formula & space group & case & functional & remark & result \\
\hline
TiCuB & Cmcm & - & r2SCAN+D3(BJ) & - & DOS near EF (about ±0.2 eV) 0.322 states/eV per atom \\
GeLa2Ru2Si & #99 & at 4 GPa & DFT-HSE06 & - & DOS near EF (about ±0.2 eV) 0.634 states/eV per atom \\
AuPSr & #187 & - & DFT-r2SCAN & - & DOS near EF (about ±0.2 eV) 0.137 states/eV per atom \\
FeNbO6PbSr & #216 & - & DFT-PBEsol & not the ground state & DOS near EF (about ±0.2 eV) 0.238 states/eV per atom; spin polarisation in the vicinity of the Fermi level 10.99 %; maximum local spin moment 3.724 μ_B \\
TiTaV2Ge2 & P4mm & - & DFT-r2SCAN & - & DOS near EF (about ±0.2 eV) 0.406 states/eV per atom \\
MoZr7 & #123 & - & DFT-r2SCAN & - & DOS near EF (about ±0.2 eV) 1.491 states/eV per atom \\
AlNTi2 & #194 & +2% uniaxial strain along [1-100] & WC & - & DOS near EF (about ±0.2 eV) 0.476 states/eV per atom \\
Ni2Ti & #63 & +1% uniaxial strain along [010] & r2SCAN+rVV10 & doubtful: the average over energy may be far from the value at the Fermi level itself, and can even change the other way & DOS near EF (about ±0.2 eV) 0.849 states/eV per atom \\
AgC2CuV4 & #187 & - & SCAN & - & DOS near EF (about ±0.2 eV) 0.697 states/eV per atom \\
C2NbSi2Ti3 & #25 & - & DFT-r2SCAN & - & DOS near EF (about ±0.2 eV) 0.610 states/eV per atom \\
NiTi2Zr & #123 & - & HISS & - & DOS near EF (about ±0.2 eV) 0.664 states/eV per atom; mean magnitude of the group velocity on the Fermi surface 3.264 10⁵ m/s \\
L12 Pt3Ag & Pm-3m & +0.8% biaxial strain in the (001) plane & DFT-HSE06 & doubtful & DOS near EF (about ±0.2 eV) 0.643 states/eV per atom \\
AgGaSc & #187 & - & HISS & - & DOS near EF (about ±0.2 eV) 0.384 states/eV per atom; mean magnitude of the group velocity on the Fermi surface 6.617 10⁵ m/s; G_Hill 56.82 GPa; isotropic Young's modulus in the Voigt–Reuss–Hill (VRH) scheme 141.4 GPa; elastic stiffness constant C11 201.9 GPa; elastic stiffness constant C12 70.29 GPa \\
Pd3Se2 & #155 & - & DFT-PBEsol & - & DOS near EF (about ±0.2 eV) 0.352 states/eV per atom; G_Hill 35.09 GPa; isotropic Young's modulus in the Voigt–Reuss–Hill (VRH) scheme 95.02 GPa; elastic stiffness constant C11 167.0 GPa; elastic stiffness constant C12 108.9 GPa; elastic stiffness constant C13 66.68 GPa \\
Mg2LaZn2 & I4/mmm & -1% biaxial strain in the (110) plane & DFT-PBEsol & - & DOS near EF (about ±0.2 eV) 0.876 states/eV per atom; energy relative to the unstrained structure 1.457 meV atom⁻¹; mean in-plane stress (negative in compression) -1.036 GPa \\
Te4Ti & #124 & - & BEEF-vdW & - & DOS near EF (about ±0.2 eV) 0.355 states/eV per atom \\